First-principles data

Formula	Space group	Method	Result
cubic Rb2AgIrCl6	Fm-3m	HSE06 under pressure (with r2SCAN+rVV10's cells and pressures)	HSE06 band gap volume deformation potential -0.49 eV; dE_g/d ln V of the lowest direct gap (HSE06) -0.49 eV
orthorhombic potassium arsenite	Ibam	HSE06, on r2SCAN's cells	HSE06 band gap volume deformation potential 1.82 eV; pressure derivative of the HSE06 energy gap -78.9 meV per GPa
rhombohedral HgWF6	R-3	HSE06, on r2SCAN's cells	HSE06 band gap volume deformation potential 1.58 eV
Cs2AuICl6	C2/m	HSE06 under pressure (with r2SCAN's cells and pressures)	HSE06 band gap volume deformation potential 0.49 eV; dE_g/d ln V of the lowest direct gap (HSE06) 0.31 eV
tetragonal K2BaSnSe4	I-42m	HSE06, on r2SCAN's cells	HSE06 band gap volume deformation potential -1.15 eV; pressure derivative of the HSE06 energy gap 52.4 meV per GPa
monoclinic K2ZnSiTe4	C2	HSE06, on r2SCAN's cells	HSE06 band gap volume deformation potential 2.59 eV; pressure derivative of the HSE06 energy gap -198.8 meV per GPa
rhombohedral Cs5AuAs2	R-3m	HSE06 under pressure (with r2SCAN+rVV10's cells and pressures)	HSE06 band gap volume deformation potential 1.78 eV
tetragonal Cs3AuCl2	P4/mmm	HSE06 under pressure (with r2SCAN's cells and pressures)	HSE06 band gap volume deformation potential -0.48 eV; dE_g/d ln V of the lowest direct gap (HSE06) 0.50 eV
trigonal Hg2TeS	P3_221	HSE06 under pressure (with r2SCAN+rVV10's cells and pressures)	HSE06 band gap volume deformation potential 4.68 eV; dE_g/d ln V of the lowest direct gap (HSE06) 4.68 eV
cubic Cs3PtI	Pm-3m	HSE06 under pressure (with r2SCAN+rVV10's cells and pressures)	HSE06 band gap volume deformation potential 4.48 eV; dE_g/d ln V of the lowest direct gap (HSE06) 4.96 eV
tetragonal Sn5N2Se10	I-4	HSE06, on r2SCAN's cells	HSE06 band gap volume deformation potential 1.34 eV
double perovskite Cs2AgAsCl6	Fm-3m	HSE06 under pressure (with r2SCAN's cells and pressures)	HSE06 band gap volume deformation potential 2.62 eV; dE_g/d ln V of the lowest direct gap (HSE06) 0.58 eV
CdP4	P21/c	HSE06 under pressure (with r2SCAN's cells and pressures)	HSE06 band gap volume deformation potential 4.49 eV; dE_g/d ln V of the lowest direct gap (HSE06) 4.48 eV
Na4OI2	I4/mmm	HSE06 under pressure (with r2SCAN's cells and pressures)	HSE06 band gap volume deformation potential -3.39 eV; dE_g/d ln V of the lowest direct gap (HSE06) -3.39 eV
RbInSe2	I-4m2	HSE06 under pressure (with r2SCAN+rVV10's cells and pressures)	HSE06 band gap volume deformation potential -3.22 eV; dE_g/d ln V of the lowest direct gap (HSE06) -3.20 eV
cubic potassium astatide	Pm-3m	HSE06 under pressure (with r2SCAN+rVV10's cells and pressures)	HSE06 band gap volume deformation potential -1.50 eV; dE_g/d ln V of the lowest direct gap (HSE06) -2.26 eV